DFT results

Q: What does PBE give for ordered NbAs<sub>0.125</sub>P<sub>0.875</sub> [C2, monoclinic] (-0.75% equibiaxial strain in (001))?
A: The E(ε) − E(0) is 2.673 meV/atom and the mean in-plane stress σ<sub>∥</sub> (positive = tensile) is -3.277 GPa.

Q: What does CHGNet 0.3.0 (machine-learned potential) give for WMoO<sub>5</sub> [I4mm, tetragonal]?
A: The volume is 18.5 A^3/atom.

Task: estimate the LDA result for trigonal VReS3Se [P3m1].
Answer: net spin moment 0.01 μB/atom

Task: estimate the PBE result for B<sub>3</sub>NPAs [P3m1, trigonal].
Answer: volume 10.6 A^3/atom

Task: estimate the PBE+U result for EuIr<sub>4</sub>In<sub>2</sub>Si<sub>4</sub> [I-42m, tetragonal].
Answer: net spin moment 0.00 μB/atom

Q: What does r2SCAN give for InSb [Cmcm, orthorhombic]?
A: The N(E) within ~0.4 eV of E<sub>F</sub> is 0.377 states/eV per atom and the ΔE relative to the B1 phase is -15.91 meV/atom.

Q: What does PBE give for Ba2ScNbO6 [Amm2]?
A: The volume is 14.6 A^3/atom.

Q: What does r2SCAN give for CoPd [P4/mmm, tetragonal]?
A: The N(E) within ~0.2 eV of E<sub>F</sub> is 0.805 states/eV per atom, the mean carrier speed at the Fermi energy is 4.086 10⁵ m/s, the spin polarization ratio near the Fermi energy is -68.69 % and the largest atomic spin magnetic moment is 2.207 Bohr magnetons.
Experimentally, CoPd (phase not stated) has an ordered moment of 2 μB (for Co, neutron diffraction).

Task: estimate the r2SCAN result for cubic perovskite CsCaBr<sub>3</sub>.
Answer: calculated band-gap energy 5.20 eV

Q: What does PBEsol give for rutile GeO2 [P42/mnm] (+1.5% uniaxial strain along [001], other dimensions held)?
A: The lowest zone-center optical phonon frequency (negative if imaginary) is 158.6 cm-1.

Q: What does PBE give for GeHf<sub>2</sub>O<sub>6</sub> [C222, orthorhombic]?
A: The crystallographic density D<sub>x</sub> is 4.372 g/cm3, the average nearest-neighbor distance is 1.840 angstrom, the unit cell dimension a is 6.039 angstrom, the b is 10.12 angstrom, the c lattice constant is 6.531 angstrom and the average Hf-site bond length (4 nearest neighbors) is 1.944 angstrom.

Task: estimate the LDA result for 2H-GaAs (at 2 gigapascals) (remark: doubtful: the gap is so narrow that the bands may be crossed or inverted).
Answer: calculated band-gap energy 0.08 eV
Experimentally, GaAs (sphalerite, F-43m) at ambient pressure has a band gap of 1.43 eV (at Γ).